r2SCAN run on O₃TeZn (Pnma) finished: shear modulus (Hill average) = 45.96 GPa, Young's modulus (Hill average) = 116.1 GPa, Poisson's ratio (Hill average) = 0.264, longitudinal speed of sound in a polycrystal = 4.680 km/s, transverse speed of sound in a polycrystal = 2.652 km/s, elastic Debye temperature = 380.9 K
HSE06 run on (100) CuGa₃Ir₄ surface (I4/mmm), 6.4 Å slab finished: work function = 4.93 eV